First-principles data

rhombohedral BaO3Ti, antimony-on-titanium substitution (Sb_Ti) by DFT-r2SCAN (remark: this charge state isn't settled) -> distance between Sb and its nearest neighbor O in the +1 charge state 1.98 angstrom, displacement of Sb from the lattice site in charge state +1 0.13 angstrom, distance between Sb and its nearest neighbor O in the -1 charge state 2.12 angstrom, displacement of Sb from the lattice site in charge state -1 0.14 angstrom